Computed values

| Formula | Symmetry | System | Functional | Remark | Total magnetic moment per atom [μB per atom] |
|---|---|---|---|---|---|
| Ni$_{2}$Co(001) surface | Immm | film 11.0 angstroms in thickness | GGA-PBEsol | - | 1.02 |
| Cs2NaFeCl6 double perovskite | Fm-3m | (110) surface, 10.9 Å film | HISS | - | 0.50 |
| Ga$_{3}$Co$_{4}$Hf$_{2}$(110) surface | C2/m | film 11.1 angstroms in thickness | WC | - | 0.17 |
| CoFeSrSi$_{2}$(100) surface | I$\bar{4}$m2 | film 11.9 angstroms in thickness | GGA-PBEsol | - | 0.14 |
| Co$_{3}$IrRu | - | (010)-oriented film, ca. 7 Å thick, in the ordered crystal's own setting | optPBE-vdW | - | 0.67 |
| DyMn2Ge2 | I4/mmm, no. 139 | (100) surface plane, 7.8 Å thick | PBEsol+SOC | - | 1.78 |
| FeYB(100) surface | P4/nmm | film 5.3 angstroms in thickness | GGA-PBEsol | - | 0.00 |
| Mg2NiBr6 | C2/m | sheet, 1 layer | DFT-LDA | - | 0.22 |
| Fe$_{4}$RuZr$_{5}$(101) surface | P4/mmm | film 9.3 angstroms in thickness | HSE | - | 0.51 |
| Ca2FeReO6 | P21/c | (010) surface, 11.1 Å film | DFT-LDA | doubtful | 0.30 |
| W4MnCr7Ge2Si2 | Fmm2 | - | HSE | - | 0.77 |
| CuPt$_{2}$Co | - | (110)-oriented film, ~8 Å thick, outermost Co replaced by Rh | DFT-LDA | - | 0.50 |